Computed values

| compound | symmetry | system | theory | remark | result |
|---|---|---|---|---|---|
| Hf2Fe2RhPdAl2 | P-4m2, #115 | - | PET-OMat-S (machine-learned potential) | - | VRH shear modulus G 70.30 GPa; VRH-averaged elastic modulus E 186.0 GPa; elastic modulus C11 274.5 GPa; elastic modulus C12 111.6 GPa; elastic modulus C13 140.0 GPa; elastic modulus C33 244.6 GPa |
| BaAlO3 | Pm-3m, #221 | on the lattice of BaInO3 | MACE-MPA-0 (machine-learned potential) | - | VRH shear modulus G 30.78 GPa; VRH-averaged elastic modulus E 74.85 GPa; elastic modulus C11 57.20 GPa; elastic modulus C12 37.31 GPa; elastic modulus C44 62.51 GPa; isotropic Poisson ratio (VRH) 0.216 |
| Nb3TiSi2Sn2 | P3m1 | - | PET-OMAD-S (machine-learned potential) | - | VRH shear modulus G 54.72 GPa; VRH-averaged elastic modulus E 142.7 GPa; elastic modulus C11 157.7 GPa; elastic modulus C12 84.00 GPa; elastic modulus C13 112.0 GPa; elastic modulus C33 172.0 GPa |
| Co2Cu2Ni3 | Cm | - | EAM (force field) | - | VRH shear modulus G 73.63 GPa; VRH-averaged elastic modulus E 192.4 GPa; isotropic Poisson ratio (VRH) 0.306; polycrystalline P-wave velocity 5.440 km s⁻¹; transverse wave speed cT in a polycrystalline solid 2.875 km s⁻¹; elastic-constant Debye temperature TD 427.5 K |
| Ag7Al | I4/mmm, #139 | - | EAM (force field) | - | VRH shear modulus G 29.98 GPa; VRH-averaged elastic modulus E 81.76 GPa; elastic modulus C11 121.4 GPa; elastic modulus C12 88.07 GPa; elastic modulus C13 89.21 GPa; elastic modulus C33 122.7 GPa |
| Co2AgNi | P4/mmm, #123 | - | MACE-MPA-0 (machine-learned potential) | - | VRH shear modulus G 72.20 GPa; VRH-averaged elastic modulus E 189.0 GPa; elastic modulus C11 217.2 GPa; elastic modulus C12 154.9 GPa; elastic modulus C13 128.7 GPa; elastic modulus C33 226.8 GPa |
| Cu2Hf3Si4 | C2/m, #12 | - | PET-OMat-S (machine-learned potential) | - | VRH shear modulus G 67.99 GPa; VRH-averaged elastic modulus E 176.9 GPa; isotropic Poisson ratio (VRH) 0.301; polycrystalline P-wave velocity 5.090 km s⁻¹; transverse wave speed cT in a polycrystalline solid 2.717 km s⁻¹; elastic-constant Debye temperature TD 362.2 K |
| Co6PtNi | C2/m, #12 | - | PET-OMat-S (machine-learned potential) | - | VRH shear modulus G 88.39 GPa; VRH-averaged elastic modulus E 224.9 GPa; isotropic Poisson ratio (VRH) 0.272; polycrystalline P-wave velocity 5.081 km s⁻¹; transverse wave speed cT in a polycrystalline solid 2.843 km s⁻¹; elastic-constant Debye temperature TD 417.1 K |
| Ni6Cu5Al | Immm, #71 | - | PET-OMat-S (machine-learned potential) | - | VRH shear modulus G 64.58 GPa; VRH-averaged elastic modulus E 172.4 GPa; isotropic Poisson ratio (VRH) 0.335; polycrystalline P-wave velocity 5.521 km s⁻¹; transverse wave speed cT in a polycrystalline solid 2.752 km s⁻¹; elastic-constant Debye temperature TD 409.6 K |
| ZrCoGe2 | P4/nmm, #129 | - | MACE-MPA-0 (machine-learned potential) | - | VRH shear modulus G 78.17 GPa; VRH-averaged elastic modulus E 195.8 GPa; elastic modulus C11 219.6 GPa; elastic modulus C12 86.62 GPa; elastic modulus C13 100.6 GPa; elastic modulus C33 176.1 GPa |
| Sr2CoPd3Ga4 | P-4m2, #115 | - | PET-OMat-S (machine-learned potential) | doubtful: it relaxed to a cell whose proportions differ from the given one's by over 8% | VRH shear modulus G 23.55 GPa; VRH-averaged elastic modulus E 63.86 GPa; elastic modulus C11 104.5 GPa; elastic modulus C12 47.74 GPa; elastic modulus C13 66.48 GPa; elastic modulus C33 95.56 GPa |
| Y2Zr2S7 | Fd-3m, #227 | - | r²SCAN | - | VRH shear modulus G 30.89 GPa; VRH-averaged elastic modulus E 82.47 GPa; elastic modulus C11 142.6 GPa; elastic modulus C12 53.46 GPa; elastic modulus C44 24.08 GPa |
| Ag2AlInSTe3 | P1, #1 | - | MACE-MPA-0 (machine-learned potential) | - | VRH shear modulus G 13.41 GPa; VRH-averaged elastic modulus E 36.15 GPa; isotropic Poisson ratio (VRH) 0.348; polycrystalline P-wave velocity 3.320 km s⁻¹; transverse wave speed cT in a polycrystalline solid 1.603 km s⁻¹; elastic-constant Debye temperature TD 171.3 K |
| Sr2SnSb2 | Cmc21, #36 | - | MACE-MPA-0 (machine-learned potential) | - | VRH shear modulus G 14.80 GPa; VRH-averaged elastic modulus E 38.13 GPa; isotropic Poisson ratio (VRH) 0.288; polycrystalline P-wave velocity 3.135 km s⁻¹; transverse wave speed cT in a polycrystalline solid 1.709 km s⁻¹; elastic-constant Debye temperature TD 173.1 K |
| NOF | P212121, #19 | - | rVV10 | - | VRH shear modulus G 5.21 GPa; VRH-averaged elastic modulus E 13.61 GPa; isotropic Poisson ratio (VRH) 0.306 |
| Pd7PbP2 | I4/mmm | - | PET-OMat-S (machine-learned potential) | - | VRH shear modulus G 37.66 GPa; VRH-averaged elastic modulus E 103.4 GPa; isotropic Poisson ratio (VRH) 0.372; polycrystalline P-wave velocity 4.229 km s⁻¹; transverse wave speed cT in a polycrystalline solid 1.908 km s⁻¹; elastic-constant Debye temperature TD 252.8 K |